First-principles data

We ran PBEsol ΔSCF on HSE06 geometries on a Si atom (bonded to 1 O at 1.62 Å and 3 Si at 2.31 to 2.32 Å; bonded to the added O; 8.7 Å into the Si from the other interface) at interstitial O (charge 0; 8.1 Å into the Si from the interface) in a stack of (001)Si/SiO₂ structure at 1.5% equibiaxial compressive strain (remark: atoms' shifts narrowly missed their lab check; one small model of the interface; the frozen core made Si's shifts 12% too large in test molecules) and found that its Si 2p core-level shift relative to the same atom in the defect-free structure is 0.49 eV, its contribution of initial-state effects to the silicon 2p XPS shift compared with the same atom without the defect is 0.21 eV and its final-state contribution to the Si 2p core-level shift relative to the same atom without the defect is 0.28 eV.